Simulation summary

Task: estimate the r2SCAN+rVV10 result for one CH4 molecule in amorphous SiO2 of low density (at one cell's bottleneck, in a ring of 10 Si and 10 O atoms, centred 2.07 Å from the nearest atom of the undisturbed glass, closest contact H to O 2.31 Å) (remark: the glass is a bond-switching model).
Answer: jump length across the barrier 4.1 angstrom, maximum displacement of any glass atom between the initial and final states of the hop 1.3 angstrom, diffusion barrier of that individual hop from its less stable site, with coarser settings 0.52 eV and activation energy for that single hop out of the deeper well (coarser computational settings) 0.69 eV